Calculated properties

| compound | symmetry | case | method | remark | electron effective mass [electron masses] |
|---|---|---|---|---|---|
| Ba3Si2GeO9 | R-3m | - | DFT-r2SCAN | - | 0.39 |
| Ga3Al2P4Sb | Imm2 | - | DFT-PBEsol | - | 0.19 |
| MgZrNi2Bi2 | I-42d | - | DFT-r2SCAN | doubtful: the gap is so narrow that the bands may be inverted | 0.48 |
| Pb4O2SBr2 | C2/m | sheet, 2 layers | DFT-HSE06 | - | 0.28 |
| Pb4SnTe5 | Immm | - | DFT-r2SCAN | doubtful | 0.14 |
| Rb2SnBr5Cl | I4mm | - | DFT-r2SCAN | - | 0.39 |
| alpha-SnSe | - | - | r2SCAN+rVV10 | - | 0.22 |
| GaB3N3P | P3m1 | - | r2SCAN+rVV10 | doubtful | 0.48 |
| MgAg2SiS4 | I-42m | - | optB88-vdW | - | 0.22 |
| RuAg2O2F4 | C2/m | - | DFT (LDA) | - | 3.08 |
| BaPbCu4O4 | I-4m2 | - | DFT-PBEsol | - | 0.86 |
| NbSe2Cl2 | P-1 | sheet, 1 layer | rev-vdW-DF2 | - | 1.63 |
| MgBeSnPbAs4 | I-4 | - | DFT-r2SCAN | doubtful | 0.06 |
| RbAgS3 | C2/c | - | DFT-HSE06 | - | 0.55 |
| LaSc3Al4O12 | Im-3m | - | DFT-r2SCAN | - | 0.71 |
| ZrTeS4 | P2/m | sheet, 3 layers | HISS+SOC | doubtful | 0.23 |
| Sn3S4Se2 | R3 | ultrathin sheet, 1 layer | rVV10 | - | 0.37 |
| anti-Ruddlesden–Popper Ca4As2O | - | - | EV93 | - | 0.30 |
| Ca4AlGa3As4O4 | Cm | - | HISS | - | 0.29 |
| InAl2As3 | Cc | - | DFT-r2SCAN | - | 0.10 |
| BaCuCrTeS2 | P21/m | - | DFT-HSE06 | doubtful | 0.57 |
| Mg2Cd4TeSe5 | P1 | - | DFT-r2SCAN | - | 0.15 |
| Cs4Au2AsP | Amm2 | - | DFT (LDA) | - | 0.41 |
| SnO | Pca21 | - | HISS | - | 0.46 |
| Cs3KH4S2Se2 | P1 | - | r2SCAN+D3(BJ) | - | 0.40 |
| Po2Bi2S | R-3m | ultrathin sheet, 2 layers | rev-vdW-DF2 | - | 0.04 |
| MgIn2SiN4 | I-42m | - | DFT-PBEsol | - | 0.18 |
| InAl4N4As | I-4 | - | DFT-HSE06 | - | 0.24 |
| Rb2CaZn2S4 | C2/m | - | DFT (LDA) | - | 0.25 |
| Y4Cu4O4SeS3 | I4mm | - | r2SCAN+rVV10 | - | 0.34 |
| SrH2S2 | P-3m1 | ultrathin sheet, 2 layers | HSEsol | - | 0.42 |
| Ba2SrNb2O8 | R-3m | - | DFT-r2SCAN | - | 0.45 |